Crystal  System  Method  Remark  Result
AlN(0001) with its top Al layer fully capped by OH and H2O in a 3:1 ratio  Hf atom (in Cl3Hf; bonded to 3 Cl, and to 3 O of the surface) of reacted HfCl4 (split into Cl3Hf (on O) and Cl (with no bond to the surface)), coverage 1.00 per nm²  HSE06 ΔSCF on r²SCAN+rVV10 geometries  not checked against measurements; the slab has an unscreened polarization field; the surface is metastable, as it has a lower form; other products may be lower; less sure for a transition metal in a compound  Hf 4f7/2 chemical shift referenced to the hafnium atom bonded to 4 Cl in the free HfCl4 molecule -2.30 eV
gaseous MoCp2Me2  name: bis(cyclopentadienyl)dimethylmolybdenum  ωB97M-V//ωB97X-D3(BJ)  -  cation energy change on optimisation from the neutral molecule's geometry -0.27 eV
anatase TiO2 with 4 Ge for Ti in 8 formula units  one quasi-random cell, stress-free, space group P2221, the ideal anatase cell's axes a ≤ b, single domain at 0 K and fixed strain  DFT-PBEsol  the same calculation in r2SCAN+rVV10 missed its lab check  smallest principal component of the static permittivity tensor 14.7; middle eigenvalue of the static dielectric tensor 22.9; largest eigenvalue of the static dielectric tensor 25.0
sinoite (Si2ON2)  Co_i  DD-RSH-CAM  a lower state may be missing; less sure for a partly filled d or f shell; a charge may not be stable; the host's gap may be too wide; this method missed its lab check  (-/2-) CTL above the VBM 7.54 eV; (-/2-) CTL below the CBM 0.57 eV